[r²SCAN] monoclinic Y2BiInTa2O12 [P2/c], partner: Ag(111): work of adhesion to Ag(111) by r2SCAN = 1.45 J/m², wetting ratio with Ag(111) by r2SCAN = 0.80, energy of the interface with Ag(111) by r2SCAN = 0.26 J/m²
[r²SCAN] orthorhombic Ca2MgP2 [Cmc21]: work of adhesion to Ag(111) by r2SCAN = 0.74 J/m², energy of the interface with Ag(111) by r2SCAN = 0.99 J/m², wetting ratio with Ag(111) by r2SCAN = 0.41
[r²SCAN] double perovskite Ca2MgTeO6, partner: Ag(111), face: (0 0 1): work of adhesion to Ag(111) by r2SCAN = 0.39 J/m², wetting ratio with Ag(111) by r2SCAN = 0.21, energy of the interface with Ag(111) by r2SCAN = 2.05 J/m²